{"compound": "β-Ga2O3 (010) surface without adsorbates", "system": "surface Ga atom (bonded to 4 O; 0.3 Å below the adsorbate-free surface's top heavy atom) beside intact adsorbed hexafluoroacetylacetone (enol), at a coverage of 0.73/nm²", "method": "r2SCAN+rVV10", "remark": "the surface is metastable, as it has a lower form; at best metastable, as a reacted form is lower; a bond of the surface opens", "shortest bond length Ga-O [Å]": 1.83, "longest bond length Ga-O [Å]": 2.05}
{"compound": "amorphous InGaZnO4 with 6.9 OH per nm²", "system": "surface Ga atom (bonded to 3 O, and to N of the adsorbate; 1.4 Å below the adsorbate-free surface's top heavy atom) beside the adsorbed product of the step O-H* + O-Zr(C5H5)(NMe2)2* → (O)2Zr(C5H5)(NMe2)* + HNMe2 (earlier: ZrCp(NMe2)3 binds at O-H and loses NMe2 as HNMe2), coverage 0.86 per nm²", "method": "r2SCAN+rVV10", "remark": "one small patch, and a learned potential made the glass; the surface is metastable, as it has a lower form; the product may have lower forms", "shortest bond length Ga-O [Å]": 1.79, "longest bond length Ga-O [Å]": 1.97, "bond length Ga-N (to the adsorbate) [Å]": 1.92}